## SiO2(101) (α-cristobalite, 4.9 single silanols/nm²), band of the Ru-O stretch of O bonded to C and Ru (mixed with the skeletal bend at Ru bonded to four O; one mode per cell) at the reacting site after the step O-Ru(C5H5)* + HCOOH → O-Ru(O2CH)* + CpH (earlier: RuCp2 binds at O-H and loses Cp as CpH), in-plane cell area of 1.6 nm²
PBEsol results
remark: not checked against measurements; the product may have lower forms; less sure, as it couples to atoms that were held
out-of-plane IR intensity per cell: 11 km/mol

## H_i in the interface region of Al2O3 on In-terminated InP(001), 0.3 Å into the InP from interface 2, the lower cation-terminated (001) face of InP against Al2O3, bonded to 1 O at charge +1, bonded to 1 O at charge -1
HSE06 results
remark: one site in one model; one charge is only metastable; includes a wider rearrangement of the stack; the H stays a proton, with its electrons on the stack's own atoms; this method missed its lab check
+1/0 CTL relative to the InP VBM: 1.60 eV
(+1/0) charge transition level below the CBM of InP: -0.28 eV
defect level (+1/0) above EV of a-Al2O3: 2.91 eV
Ec − E(+1/0), amorphous Al2O3: 2.53 eV

## (0001)-oriented β-Si3N4 with 6.0 NH2 and 6.0 NH surface species per nm², band of the C-O stretch of CO bonded to Ru (the higher in wavenumber of 2 such; one mode per cell) at the reacting site after the step Ru(chd)(CO)3 → Ru(chd)(CO)2* + CO (chd = 1,3-cyclohexadiene), in-plane cell area of 1.5 nm²
PBEsol results
remark: not checked against measurements; the product may have lower forms
out-of-plane IR intensity per cell: 0.6 km/mol

## amorphous phase of In-Ga-Zn-O with 1:3:2 cation stoichiometry, O atom (bonded to 1 In, 1 Ga and 2 Zn; 3.93 Å from the defect) at interstitial H (charge +1; as a hydroxyl; nearest metals Ga at 2.3 Å, Zn at 2.4 Å, Zn at 2.4 Å, Ga at 2.7 Å and Zn at 2.7 Å)
HSE06 on r2SCAN geometries results
remark: such values missed their lab check; a learned potential made the glass
¹⁷O QCC (C_Q): -2.14 MHz